First-principles data

Crystal; Space group; Case; Method; Remark; Result
a single Pt adatom at a close-packed step of Cu(100); -; -; RPBE; the same calculation in r2SCAN+rVV10 missed its lab check on metal adatoms; adsorption energy at the step foot, relative to the free atom (negative = bound) -4.764 eV
gaseous CoCl2(OH); -; name: dichloro(hydroxo)cobalt; B2GP-PLYP-D3(BJ)//ωB97X-D3(BJ); not checked against measurements; "first vertical ionization energy 11.35 eV; adiabatic ionisation energy to the rearranged cation 10.45 eV; vertical electron affinity (VEA) 3.59 eV; adiabatic electron affinity 3.96 eV"
underdense amorphous InGaZnO4 of density 5.24 g/cm³; -; Ga atom (bonded to 4 O at 1.82 to 1.89 Å), quenched structure 1, no defects; HSE06 on r2SCAN geometries; "such values missed their lab check; a learned potential made the glass"; ⁷¹Ga quadrupolar coupling constant C_Q 16.9 MHz
clean Ru(0001) surface after uptake of 5.3 F atoms/nm²; -; reaction HF(g) → F(surface) + 1/2 H2(g), A = 0.76 nm² per surface cell; rev-vdW-DF2//r2SCAN+rVV10; r2SCAN+rVV10 missed its lab check; ΔEr averaged over coverage from 0 to this value -0.36 eV
bare monoclinic HfO2(-111); -; "C atom (in C5H7O2; bonded to H and 2 C) of reacted acetylacetone (enol) (split into C5H7O2 (on Hf) and H (on O)), coverage 0.76 per nm²"; HSE06 ΔSCF on r2SCAN+rVV10 geometries; "its lab check passed, but had no case like this; other products may be lower"; C 1s binding energy (referenced to the vacuum level of the adsorbate-free surface, calibrated to one measured line) 289.56 eV
amorphous Ga2O3; -; "Ga atom (neighbours O at 1.87, 1.89, 1.94, 1.98 and 2.17 Å; nearest metal Ga at 2.83 Å; 1.9 Å from the defect) at an O vacancy (charge +1; the missing O was bonded to 3 Ga; nearest metals Ga at 1.8 Å, Ga at 1.9 Å, Ga at 2.2 Å, Ga at 3.4 Å and Ga at 3.5 Å)"; LAK on r2SCAN geometries; "a learned potential made the glass; this form is never the stable one in HSE06"; "l = 0 component of the spin population in the atom's PAW augmentation sphere 0.008 electrons; np↑ − np↓ within the atomic PAW sphere 0.013 electrons; d-orbital spin population in the atom's PAW sphere 0.009 electrons"
AlI adsorbed on the (110) facet of Al3Ti with Al as the terminating layer; -; -; detailed balance with unit sticking on r2SCAN+rVV10//rev-vdW-DF2; the same calculation in rev-vdW-DF2 missed its lab check on binding energies; "log10 k_des(200 °C) in s⁻¹ -11.3; log10 k_des(300 °C) in s⁻¹ -6.5; log10 k_des(400 °C) in s⁻¹ -3.2"
gallium arsenide (GaAs); -; defect pair of Si on the Ga site and a Ga vacancy, minimum-energy geometry along the jump path; HSE; the same calculation in r2SCAN missed its lab check; "minimum principal component of the elastic dipole tensor, charge state -2, Fermi level at the valence band maximum (positive for expansion) -9.3 eV; median eigenvalue of Pij for q = -2 and EF = Ev (positive = lattice expansion) -8.9 eV; largest principal value of the elastic dipole tensor in charge state -2 with the Fermi level at the VBM (positive for lattice expansion) -7.7 eV"
tetragonal (P42/nmc) HfO2 with Al on 6.25% of the cation sites, Sc on 6.25% of the cation sites and compensating vacancies on 3.12% of the O sites; -; stress-free, one quasi-random Hf28Al2Sc2O62 cell; GGA-PBEsol; "the same calculation in r2SCAN+rVV10 missed its lab check; the tetragonal cell is distorted, and is tetragonal only on average"; "average low-frequency dielectric constant at constant strain 28.0; smallest principal value of εr^S (static) 22.4; middle principal static relative permittivity at fixed strain 28.4; highest principal component of the static clamped-strain permittivity 33.3"
Ge(100)-2×1 with the dangling bond of every dimer atom saturated by one H; -; etch step (*Ge)2(*GeH)GeF + HF(g) + HF(g) → (*Ge)2GeF2 + *GeH2 + HF(g) (HF breaking the Ge-Ge dimer bond, with a second HF as the proton's relay), 1.28 nm² slab model; RPBE//r2SCAN+rVV10; not checked against measurements; "coadsorption energy E_coads of both reactant molecules (negative = bound) -0.41 eV; relative energy of the separated products (separated reactants = 0) -0.17 eV; reaction energy ΔEr (free reactants to adsorbed products, desorption excluded) -0.31 eV; desorption energy E_des of the volatile product 0.14 eV"
sphalerite-structure Ga0.75Sc0.25N substituted with oxygen on 12.5% of the anion sites and compensating metal vacancies on 4.17% of the cation sites; -; zero pressure, one Ga34Sc12N42O6 SQS; r2SCAN+rVV10; -; "mean Bader charge on Ga atoms 1.65 e; mean Bader charge on Sc atoms 1.90 e; mean Bader charge on N atoms -1.69 e; mean Bader charge on O atoms -1.34 e"
pristine RuAl(110); -; "surface Ru atom (bonded to 6 Al and 4 Ru, and to C of the adsorbate; 0.1 Å above the adsorbate-free surface's top heavy atom; Ru-Al 2.54 to 2.64 Å, Ru-Ru 2.92 to 3.11 Å, Ru-adsorbate C 2.29 Å) beside reacted W(CO)6 (split into C4O4W (on Al and Ru) and 2 × CO (on Ru)), adsorption density 1.00 nm⁻²"; r2SCAN ΔSCF on r2SCAN+rVV10 geometries; "its lab check passed, but had no case like this; other products may be lower"; "EB(Ru 3d5/2) − EB(substrate Ru 3d5/2) -0.07 eV; ΔBE_initial(Ru 3d5/2) vs. substrate peak 0.00 eV; screening component of the substrate-referenced ruthenium 3d5/2 binding-energy shift -0.07 eV"
cubic SrTiO3; Pm-3m; interstitial Cr; DD-RSH-CAM; this charge state isn't settled; "nearest-neighbor Cr-O distance (charge state +5) 1.57 Å; nearest-neighbor Cr-O distance (charge state +4) 1.66 Å; nearest-neighbor Cr-O distance (charge state +3) 1.86 Å; nearest-neighbor Cr-O distance (charge state +2) 1.94 Å"
4H-SiC(0001) passivated with hydrogen except at the sites involved; -; "reaction CH3* + H* → CH2* + H2(g) (elimination from an adsorbed fragment; the group's H leaves with the other site's H, and its C atom bonds to that site) at two neighbouring top atoms (Si-CH3 and Si-H), lateral cell size 0.98 nm²"; transition-state theory on HSE06-D3(BJ)//r2SCAN+rVV10 with a ωB97M-V cluster correction; not checked against measurements; "decimal log of the per-second rate constant for surmounting the reaction barrier at 1100 °C -1.2; decimal log of the per-second rate constant for surmounting the reaction barrier at 1350 °C 1.1; decimal log of the per-second rate constant for surmounting the reaction barrier at 1600 °C 2.7"
P substituting for Co at the coincidence interface of Si-terminated CoSi2(111) with Ti(0001); -; one impurity atom per 0.86 nm², near-coincidence match of 7:12 surface cells, in-plane rotation 10.9°, misfit accommodated by straining the titanium -2.2% and -2.2%; r²SCAN; "not checked against measurements; an idealized interface, with no sites tried inside the Ti; the partner has distorted; the fracture surfaces are metastable; the host has moments that may be an artifact; the interface was relaxed in a higher electronic state; the conductor would break within itself first"; E_seg^FS, substitutional solute from bulk CoSi2 to the CoSi2 fracture surface (negative = bound) -1.51 eV
baddeleyite (ZrO2); -; Ge on the Zr site, spin state with total moment 0 μB for defect charge 0 and 1 μB for defect charge -1; HSE; "one charge is never the lowest (negative U); from an extrapolated curve; such values missed their lab check"; "reorganisation energy λ for q = -1, starting at the q = 0 equilibrium geometry 1.67 eV; Huang–Rhys S of the final charge state -1 after a vertical transition at the geometry of charge state 0 52"
one bismuth atom on free-standing graphene with a six-atom hole (one ring) whose 6 rim atoms are replaced by nitrogen; -; -; r2SCAN+rVV10; "not checked against measurements; the atom falls into the opening, which then holds it; leaving the opening costs more"; trans-sheet penetration energy barrier measured from the as-landed position 0.00 eV
bare AlN(10-10); -; "band of the skeletal bend at Al bonded to four N (mixed with the antisymmetric Al-N stretch of N bonded to three Al and Si; skeletal bend at Si bonded to three C and N; the lower in wavenumber of 2 such; one mode per cell) at the reacting site after the step SiMe3(NMe2) → SiMe3* + NMe2*, A_cell = 0.9 nm²"; r2SCAN+rVV10; "not checked against measurements; the product may have lower forms"; integrated IR absorption intensity per cell, polarised along the surface normal 2.2 km/mol
Ge,Ti-codoped polar orthorhombic ZrO2 (Pca2₁) with 3.12% Ge and 3.12% Ti on the cation sites; -; zero stress, single Zr30GeTiO64 SQS, single domain, axis 1 ∥ long axis, axis 3 ∥ P (fluorite reference); LDA; not checked against measurements; "33 component of the piezoelectric strain tensor d -3.5 pm/V; 31 component of the piezoelectric strain tensor d -3.0 pm/V; 32 component of the piezoelectric strain tensor d -3.2 pm/V; 15 component of the piezoelectric strain tensor d -4.1 pm/V; 24 component of the piezoelectric strain tensor d 11.7 pm/V; clamped-film piezoelectric coefficient d33,f along c -5.47 pm/V"
a-Si4O5N2; -; reaction Si-O + NH3 → Si-NH2 + H-O of one molecule with one Si-O bond, scissile bond of 1.65 Å chosen to give a low-energy transition structure, attacked Si center bearing 2 O and 2 N, departing O 2-fold coordinated by Si with a bond angle of 91°; r2SCAN on r2SCAN+rVV10 geometries; "barely checked against measurements; a learned potential made the glass; probably about 0.2 eV too low, to judge by coupled cluster on molecules"; "ΔE‡ (relative to the separated gas molecule and glass) 0.50 eV; energy barrier relative to the most stable pre-reaction complex at the bond 0.59 eV"
vacancy of oxygen at the 180-degree domain wall on (010) in polar orthorhombic (Pca21) Hf0.5Zr0.5O2; -; wall: locally Pbca with tetragonal pattern reversed and polar layers in register, cation order: alternating planes along c, charge: +2, defect position: (0.25, 0.25, 0.25) in nonpolar parent cell, site: O (CN 4), wall area per defect: 53 Å², wall motion: O crosses cation plane; r2SCAN on r2SCAN+rVV10 geometries; "not checked against measurements; uncorrected for its images' field, which can attract the wall"; "energy barrier for the domain wall to step through the defect in the easier direction 1.267 eV; domain-wall step barrier through the defect, harder direction 1.289 eV; overall activation energy for the domain wall to cross the defect, easier direction 1.284 eV; maximum cumulative energy rise as the domain wall passes the defect, harder direction 1.354 eV"
amorphous In-Zn-O with In:Zn = 1:1; -; "O atom (bonded to 3 In; 3.43 Å from the defect) at interstitial H (charge -1; as a hydroxyl; nearest metals In at 2.7 Å, In at 2.7 Å, In at 2.9 Å, In at 3.1 Å and Zn at 3.1 Å)"; LAK on r2SCAN geometries; "such values missed their lab check; a learned potential made the glass; it may ionize in a larger cell; metals trap two of the electrons, and in HSE06 such forms are almost never as stable as charge +1; includes a lasting rearrangement of the glass"; ¹⁷O QCC (C_Q) 4.94 MHz
interstitial N2 molecule in 1:1:4 amorphous In-Ga-Zn oxide (ratio In:Ga:Zn); -; at the edge of a void, where it stays intact as N2 at net charge 0, neither N attached to a metal, electron chemical potential at the CBM, N2 gas reservoir; DD-PBE0; "a learned potential made the glass; not checked against measurements; without dispersion; one site in one model"; defect formation energy E^f[X^q] for q = 0 1.21 eV
scission of chemisorbed BN into adsorbed B and N on C54-TiSi2(111) terminated by Si; -; -; RPBE//rev-vdW-DF2; "not checked against measurements; the surface itself rearranges"; ΔE of reaction with adsorbates at infinite separation -0.08 eV
an isolated pair of neutral Sc and Ba atoms; -; lowest electronic state found, classical scattering by the repulsive part of the potential, Ba striking Sc at rest, by laboratory energy; scalar-relativistic r2SCAN; not checked against measurements; "nuclear stopping cross section at 405 eV 736 eV Å²; nuclear stopping cross section at 1216 eV 1330 eV Å²; nuclear stopping cross section at 4055 eV 2230 eV Å²; nuclear stopping cross section at 12164 eV 3410 eV Å²"
perovskite SrTiO3 with 2 Y for Sr and 2 Al for Ti in 8 formula units; -; one quasi-random cell, stress-free, space group P1, pseudocubic axes a ≤ b ≤ c, single domain at 0 K and fixed strain; LDA; "the same calculation in r2SCAN+rVV10 missed its lab check; the cell is polar, so this may be a frozen ferroelectric's response; omits the quantum motion that keeps real SrTiO3 non-polar"; "directionally averaged static relative permittivity εr 69.8; static relative permittivity along the a axis 76.5; static κ along the b axis 65.8; c-axis static κ 67.2"
free pair of neutral boron and silver atoms; -; lowest-lying state found, measured from the free-atom dissociation limit; scalar-relativistic r2SCAN; not checked against measurements; "two-body interaction energy at 1.5 Å separation 1.099 eV; two-body interaction energy at 1.6 Å separation -0.305 eV; two-body interaction energy at 1.8 Å separation -1.682 eV"
gaseous SbH(NHMe)2⁺; -; doublet, cation of: hydridobis(methylamido)antimony; ωB97X-D3(BJ); -; "central atom–ligand distance d(Sb–H) 1.704 Å; shortest distance from the central antimony atom to a ligand nitrogen atom 1.944 Å; longest Sb–N distance from the central atom to a ligand 2.188 Å; smallest ∠(H–Sb–N) 85 °; largest angle subtended at Sb by H and N 96 °; N-Sb-N bond angle 95 °"
Zr(NEtMe)4 adsorbed on amorphous Al2O3 with 7.2 OH per nm²; -; coverage 0.45 per nm², reacted: ZrC12H33N4 (with H from the surface, on O); r2SCAN+rVV10; "not checked against measurements; one small patch, and a learned potential made the glass; the surface is metastable, as it has a lower form; other products may be lower"; adsorption energy with surface reaction, referenced to the gas-phase molecule (exothermic negative) -2.59 eV
HfO2/GaN(0001) interface; -; "Hf atom (bonded to 7 O at 2.07 to 2.26 Å; 5.2 Å into the amorphous HfO2 from the interface at the N face (000-1) of GaN) in a stack"; PBEsol ΔSCF on HSE06 geometries; "atoms' shifts narrowly missed their lab check; one small model of the interface; the frozen core made Hf's shifts 21% too large in test molecules"; "Hf 4f core-level shift with respect to the mean binding energy in the a-HfO2 interior 0.14 eV; Hf 4f binding energy shift without final-state screening, measured from the average line inside the amorphous HfO2 0.12 eV; final-state contribution to the Hf 4f core-level shift relative to the mean line inside the amorphous HfO2 0.02 eV"
zero-bias junction of FE HfO2(001) (Pca2_1) with N-terminated MoN(0001) on both sides; -; 8 cation planes thick, NiAs-type MoN strained to fit the film, abrupt single-domain model, polarization counted from cubic fluorite, polarity named as it started; r2SCAN+rVV10; not checked against measurements; bulk value of the average out-of-plane cation–anion polar shift 0.29 Å
polar orthorhombic (Pca21) Hf0.5Zr0.5O2 with Al on 6.25% of the cation sites and compensating vacancies on 1.56% of the O sites; -; (001) film under +2% biaxial strain, one quasirandom Hf15Zr15Al2O63 supercell, lowest of the unconstrained polarization-reversal paths found, 32 f.u. reversed; r2SCAN+rVV10; -; "transition-state cell volume normalised by the number of cation sites 34.33 Å^3; calculated band gap (at the transition state) 3.91 eV"